Computed values

formula; system; theory; remark; result
clean (100) surface of germanium with p(2×2) ordering of buckled dimers; "surface Ge atom (bonded to 3 Ge; 0.8 Å below the surface's top heavy atom; one of 4 alike)"; HSE06 ΔSCF on r²SCAN+rVV10 geometries; "a 3p hole stands in for the 3d one; less sure, as electrons probably drifted into a level that the hole pulls down"; "core-level Ge 3d5/2 binding energy (from the vacuum level, calibrated to one measured line) 34.02 eV; core-level Ge 3d5/2 binding-energy shift (relative to the substrate's own line) 0.19 eV"
bare Ir(111); "Ge atom (in GeH3; bonded to 3 H, and to Ir of the surface) of the adsorbed product of the step GeH4 → GeH3* + H*, coverage 0.98 per nm²"; r²SCAN ΔSCF on r²SCAN+rVV10 geometries; "its lab check passed, but had no case like this; a 3p hole stands in for the 3d one; the product may have lower forms"; core-level Ge 3d5/2 binding energy (from the Fermi level, calibrated to one measured line) 28.60 eV